Al2O12Si4 (space group P-1) by r2SCAN+rVV10 -> magnetic moment per atom 0.00 Bohr magnetons per atom
In4Se (space group I4/m) by r2SCAN+rVV10 -> magnetic moment per atom 0.00 Bohr magnetons per atom
Mo2O15P4 (space group P2_1) by r2SCAN+U -> magnetic moment per atom 0.00 Bohr magnetons per atom
AlO2Pt2 (space group P-3m1) by r2SCAN (remark: the magnetic order is undecided) -> magnetic moment per atom 0.20 Bohr magnetons per atom
BaN2 (space group C2/c) by r2SCAN+rVV10 -> magnetic moment per atom 0.00 Bohr magnetons per atom
CaCu2O2 (space group P4_12_12) by r2SCAN+U -> magnetic moment per atom 0.00 Bohr magnetons per atom
CrV7O12 (space group R3) by r2SCAN (remark: the magnetic order is undecided) -> magnetic moment per atom 0.35 Bohr magnetons per atom
CdP2Sn (space group Pna2_1) by r2SCAN -> magnetic moment per atom 0.00 Bohr magnetons per atom
Ag2SiTe4Zn (space group I-42m) by r2SCAN+rVV10 -> magnetic moment per atom 0.00 Bohr magnetons per atom
NaCa3Bi3 (space group R3c) by PBEsol -> magnetic moment per atom 0.00 Bohr magnetons per atom
As6K3P (space group P4_1) by r2SCAN+rVV10 -> magnetic moment per atom 0.00 Bohr magnetons per atom
O3SeSi2 (space group Ima2) by r2SCAN+rVV10 -> magnetic moment per atom 0.00 Bohr magnetons per atom
LiCaMgAlS4 (space group Pc) by PBEsol -> magnetic moment per atom 0.00 Bohr magnetons per atom
BaMgSb2Zn (space group P3m1) by r2SCAN -> magnetic moment per atom 0.00 Bohr magnetons per atom
AlMn2 (space group I4/mmm) by r2SCAN -> magnetic moment per atom 0.00 Bohr magnetons per atom
AgAu4BrI4 (space group I2_12_12_1) by HSEsol -> magnetic moment per atom 0.00 Bohr magnetons per atom
Mo3N2 (space group Fddd) by vdW-DF-cx -> magnetic moment per atom 0.00 Bohr magnetons per atom
AlIn3O6 (space group R-3) by r2SCAN -> magnetic moment per atom 0.00 Bohr magnetons per atom
AlGaN3Sc (space group Cc) by r2SCAN -> magnetic moment per atom 0.00 Bohr magnetons per atom
KPbAs (space group Pnma) by r2SCAN+rVV10 -> magnetic moment per atom 0.00 Bohr magnetons per atom
perovskite MnVO3 (space group Pnma) by r2SCAN (remark: the magnetic order is undecided) -> magnetic moment per atom 1.20 Bohr magnetons per atom
SrSe3 (space group P-421m) by r2SCAN+rVV10 -> magnetic moment per atom 0.00 Bohr magnetons per atom
Hf5N5Ti (space group C2/m) by r2SCAN -> magnetic moment per atom 0.00 Bohr magnetons per atom
AlOs2Si2 (space group I4/mmm) by vdW-DF-cx (remark: the magnetic order is undecided) -> magnetic moment per atom 0.15 Bohr magnetons per atom
AlPt2 (space group I4/mmm) by r2SCAN -> magnetic moment per atom 0.00 Bohr magnetons per atom
InLuO7SbY (space group Imma) by r2SCAN -> magnetic moment per atom 0.00 Bohr magnetons per atom
LiGe2Br5 (space group Imm2) by r2SCAN+rVV10 -> magnetic moment per atom 0.00 Bohr magnetons per atom
GaHTaTi2 (space group P4/mmm) by r2SCAN (remark: the magnetic order is undecided) -> magnetic moment per atom 0.13 Bohr magnetons per atom
YZnPO (space group P4/nmm) by HSE06 -> magnetic moment per atom 0.00 Bohr magnetons per atom
GeRu3Ti2 (space group P-3m1) by r2SCAN -> magnetic moment per atom 0.00 Bohr magnetons per atom
ReS22TaW5 (space group P1) by HSE06+D3 -> magnetic moment per atom 0.00 Bohr magnetons per atom
HfSnO4 (space group Pmn21) by r2SCAN -> magnetic moment per atom 0.00 Bohr magnetons per atom